First-principles data

first transition state in the aqueous cleavage of the Si-P bond of Si(OH)3-PH2 (a cluster model of phosphorus-doped silicon) by HF2⁻, 3 further explicit waters, etchant at 1 mol/L, associative path; at this point: Si-F forms
functional: B3LYP-D4/C-PCM
interatomic distance r(Si-P) for the bond to the departing group: 2.256 angstrom
magnitude of the imaginary wavenumber: 123 cm⁻¹
bond-forming Si–F distance: 2.207 angstrom
∠(incoming group···central atom–leaving group): 80 °

a-In–Ga–Zn–O with cation ratio In:Ga:Zn = 1:4:1, O atom (bonded to 1 In, 1 Ga and 1 Zn at 1.78 to 2.09 Å), pristine, quenched model 5
functional: LAK on r2SCAN geometries
remark: such values missed their lab check; a learned potential made the glass
¹⁷O NMR quadrupolar coupling parameter C_Q: -4.25 MHz

CO$_2$ on Rh(211) with 5.6 preadsorbed CO per nm², A = 1.07 nm²
functional: optB88-vdW//rev-vdW-DF2
remark: the same calculation in rev-vdW-DF2 missed its lab check on clean surfaces; it binds differently on the clean surface
change in E$_{ads}$ with respect to the pristine surface (positive = less strongly bound): 0.21 eV

hydroxylated monoclinic HfO2(-111), with 2.3 terminal OH and 2.3 bridging OH per nm², Si atom (in C4H11O3Si; bonded to 3 O, and to 2 O of the surface) of the adsorbed product of the step O-Si(OEt)3* + H2O → O-Si(OH)(OEt)2* + EtOH (earlier: Si(OEt)4 binds at O-H and loses OEt as EtOH), coverage 0.76 per nm²
functional: r2SCAN+rVV10
remark: the product may have lower forms
distance from Si to its nearest bonded O neighbour: 1.68 angstrom
distance from Si to its farthest bonded O neighbor: 1.75 angstrom
shortest Si–O bond length to the surface: 1.64 angstrom
maximum Si–O bond distance to the substrate: 1.84 angstrom
vertical distance above the highest heavy atom of the adsorbate-free surface: 0.4 angstrom

bare (0001) surface of α-Al$_2$O$_3$, C atom (bonded to O and Co; C-O 1.14 Å, C-Co 1.78 Å; one of 3 alike) of intact adsorbed dicobalt hexacarbonyl tert-butylacetylene, adsorbate coverage of 0.73 per nm²
functional: r2SCAN on r2SCAN+rVV10 geometries
remark: a bond of the surface opens; less sure, as electrons probably drifted into a level that the hole pulls down
Q$_{Bader}$ of C (final state, incl. core-hole charge): 0.44 e
ΔN$_{Bader}$ of the adsorbate (core-hole state minus ground state, overestimates charge transfer): 0.17

Mo [Im-3m], bismuth replacing molybdenum at the 71-degree mixed (1/2)⟨111⟩ dislocation, 1/2⟨111⟩(110) slip system, dislocation line along ⟨111⟩, one defect every 8.1 Å along the dislocation
functional: DFT-PBEsol
nearest-neighbor distance of Bi in the bulk: 2.79 angstrom
Löwdin partial charge of Bi in bulk material: -0.02 e

N$_2$OSi$_2$, Si primary knock-on atom (PKA), sinoite-type, c < b < a setting, N_3O_1 site, 200-atom supercell, 0 K, PKA direction ~3° from [-100], 15° from a nearest-neighbour bond direction, impact parameter 0.2 Å to the Si atom 3.1 Å ahead
functional: r2SCAN molecular dynamics
remark: this method missed its lab check in oxides; from the kinematics of one head-on collision with a free atom
lowest H ion impact energy that can deliver the threshold recoil for any residual damage: 194 eV
lowest He ion impact energy that can deliver the threshold recoil for any residual damage: 59.5 eV
lowest B ion impact energy that can deliver the threshold recoil for any residual damage: 32.4 eV
lowest F ion impact energy that can deliver the threshold recoil for any residual damage: 27.0 eV
lowest Ar ion impact energy that can deliver the threshold recoil for any residual damage: 26.8 eV
lowest As ion impact energy that can deliver the threshold recoil for any residual damage: 32.8 eV

GaN(10-10), with one NH2 on each top Ga and one H on each top N, band of the scissor of NH2 bonded to Ga and Hf (mixed with the scissor of NH2 bonded to Ga; one mode per cell) at the reacting site after the step N-H* + HfCl4 → N-HfCl3* + HCl, 1.0 nm² cell
functional: DFT-PBEsol
remark: not checked against measurements; the product may have lower forms; rough, from few k-points
sum of the two in-plane components of the infrared intensity per cell: 67 km/mol

Cl on O's site in amorphous Ga-Zn oxide (Ga:Zn = 1:2), at an O site originally bonded to Ga at 1.85 Å, Zn at 2.01 Å, Zn at 2.01 Å, Zn at 2.10 Å, Fermi level at the conduction band minimum, against ½Cl2 and ½O2
functional: HISS
remark: a learned potential made the glass; not checked against measurements; one site in one model; may include the glass's own relaxation; includes a lasting rearrangement of the glass
E$_{form}$, charge state +1: 2.59 eV

dangling bond on twofold Hf-coordinated O with H added near the interface between amorphous HfO$_2$ and a MoS$_2$ monolayer, depth in a-HfO$_2$ = 1.2 Å, relative to interface 1
functional: HSE06+D3(BJ)
remark: one site in one model; a lower structure may be missing; not checked against measurements
dissociation energy for release of a free H atom, defect charge q = 0 in both initial and final states: 5.14 eV
energy released on binding a free H atom, Fermi level at the valence band maximum of monolayer MoS$_2$: 5.14 eV
passivation energy relative to a free H atom (positive for binding), mid-gap Fermi level of monolayer MoS$_2$: 4.52 eV
passivation energy relative to a free H atom (positive for binding), E$_F$ at the conduction-band edge of monolayer MoS$_2$: 3.46 eV

ordered inverse spinel O$_4$SnZn$_2$ [P4$_1$22], point defect Re$_{\mathrm{Zn}}$, 4a site, CN = 6 (O), d$_{avg}$ = 2.13 Å
functional: DFT-HSE06
remark: a further charge may be stable
highest stable defect charge state: 4 e
minimum stable charge q$_{min}$: 0.00 e

the gas-phase dissociative ionization e⁻ + MgH(NiPr2) → Mg(NiPr2)⁺ (rearranged) + H + 2 e⁻
functional: CCSD(T)//ωB97X-D3(BJ)
remark: not checked against measurements
thermochemical threshold at 0 K: 9.46 eV

1H-MoSe$_2$ monolayer, free-standing, with one top-side Se point vacancy and one Nb atom
functional: rev-vdW-DF2 on r2SCAN+rVV10 geometries
remark: the same calculation in r2SCAN+rVV10 missed its lab check
E$_{ads}$ at the most favorable site, referenced to the isolated atom, positive for binding: 5.94 eV
energy of the lowest-energy site referenced to the adatom on the pristine sheet: -3.48 eV

a-In–Ga–Zn–O with cation ratio In:Ga:Zn = 1:2:1, Ga atom (bonded to 4 O; 3.98 Å from the defect) at interstitial H (charge -1; as H on metal; nearest metals Ga at 1.6 Å, In at 2.1 Å, Zn at 2.9 Å, Zn at 3.4 Å and Zn at 3.4 Å)
functional: DFT-r2SCAN
remark: such values missed their lab check; a learned potential made the glass; usually not the lowest form at this charge; includes a lasting rearrangement of the glass
⁷¹Ga quadrupole coupling C_Q (eQV_zz/h): 13.7 MHz
electric field gradient asymmetry parameter: 0.28

gas-phase protolysis NbH3Cp2 + HCOOH → NbH2(HCOO)Cp2 + H2
functional: PBE0-D3(BJ)//ωB97X-D3(BJ)
remark: the same calculation in ωB97M-V missed its lab check on activation energies
activation enthalpy at 298 K relative to the separated reactants on the singlet surface: 91.1 kJ mol⁻¹

Si$_2$Ti [Fddd], random substitution of titanium by niobium, Ti-site fraction 9%, overall site fraction 2.9/100
functional: DFT-PBEsol
root mean square deviation (RMSD) of atomic positions from the lattice sites: 0.02 angstrom
max. principal strain vs. ideal crystal of equal volume, any cell, ±2 % points: 0.2 %

Au [Fm-3m], Au-site Ir impurity at the 60° dislocation (b = 1/2⟨110⟩), 1/2⟨110⟩(111) slip system, dislocation line along ⟨110⟩, one defect every 8.7 Å along the dislocation
functional: r2SCAN on PBEsol geometries
remark: this method missed its lab check in other metals
E$_b$ to the dislocation, positive if attractive: 0.06 eV

vacancy-compensated Sr-doped Pca2₁ ZrO$_2$, Sr on 6.25% of cation sites and vacancies on 3.12% of O sites, film orientation (001), biaxial strain -2%, one Zr$_{30}$Sr$_2$O$_{62}$ SQS, switching path: uniform, via Pbcm, oxygen through the cation planes
functional: r2SCAN+rVV10
mean displacement of the anion sublattice relative to the cation sublattice: 0.670 angstrom
path-averaged dynamical charge of the anion: -1.94 e

B≡Si3 in place of •Si≡Si3 near the (001) Si/Si$_2$N$_2$O interface, d$_{int}$ = 1.0 Å (in Si, from interface #2)
functional: DFT-HSE06
remark: one site in one model; not checked against measurements
passivation reaction energy (negative if exothermic) exchanging atoms with α-rhombohedral B and Si (Fermi level at mid-gap of Si): 0.93 eV

reaction Sc(MeCp)3* → Sc(MeCp)2* + (MeCp)* on Al/Sc-terminated Al3Sc(111) precovered with 2.0 (MeCp) per nm², A = 2.03 nm²
functional: r2SCAN+rVV10//rev-vdW-DF2
remark: the same calculation in rev-vdW-DF2 missed its lab check on clean surfaces' barriers; the barrier may be too high, as the path starts above the reactants' lowest state; the surface itself rearranges; the layer rearranges into a higher form than its reference, and a lower one may exist; any barrier to entering the layer is left out; no saddle, and the path may rise further
E$_{max}$ of the proposed path vs. gas-phase reactant: -0.58 eV

zinc-blende GeSi [F-43m], Nb on Ge's site
functional: r2SCAN with HSE06 band edges
remark: a charge may not be stable; unreliable, as a larger cell changes the relaxation energy greatly
relaxation energy for electron capture in charge state 0: 0.19 eV

wurtzite ZnO(0001) sandwiched between short-circuited Mo-terminated MoN(0001) electrodes, 8 cation planes thick, NiAs-type MoN strained to fit the film, single domain, planes counted from the interface that the polarization points away from
functional: r2SCAN+rVV10
remark: not checked against measurements; an interface reacted
LDOS at E$_F$ (cation plane 1): 0.048 per eV per cation
LDOS at E$_F$ (cation plane 2): 0.0051 per eV per cation
LDOS at E$_F$ (cation plane 3): 0.0015 per eV per cation
LDOS at E$_F$ (cation plane 4): 0.0036 per eV per cation
LDOS at E$_F$ (cation plane 5): 0.0074 per eV per cation
LDOS at E$_F$ (cation plane 6): 0.011 per eV per cation

AbA-BcB-AbA-BcB-CaC-stacked 5L MoSe$_2$, atomic planes listed from the bottom, A/B/C for anions and a/b/c for cations
functional: rev-vdW-DF2 with spin-orbit coupling
remark: not checked against measurements
average electrostatic potential at the atoms of layer 2 relative to those of layer 1 (layers numbered from the bottom): -40.8 mV
average electrostatic potential at the atoms of layer 3 relative to those of layer 2 (layers numbered from the bottom): 49.8 mV
average electrostatic potential at the atoms of layer 4 relative to those of layer 3 (layers numbered from the bottom): -52.7 mV
average electrostatic potential at the atoms of layer 5 relative to those of layer 4 (layers numbered from the bottom): -63.1 mV

4H-CSi, As$_{\mathrm{Si}}$–N$_{\mathrm{C}}$ pair, minimum-energy configuration at every charge state
functional: DFT-HSE06
remark: a charge isn't stable at this strain; not checked against measurements
ε(+1/0) − E$_{VBM}$ at ΔV/V = -1.5% (hydrostatic): 1.829 eV
ε(+1/0) − E$_{VBM}$ at -2% biaxial (001) strain: 1.827 eV